Simulation summary

| compound | symmetry | functional | ε(0) |
|---|---|---|---|
| pyrope garnet Al$_{2}$Mg$_{3}$Si$_{3}$O$_{12}$ | - | DFT-r2SCAN | 13.1 |
| cubic lithium bismuth selenide LiBiSe$_{2}$ | Fd$\bar{3}$m | DFT-r2SCAN | 113.0 |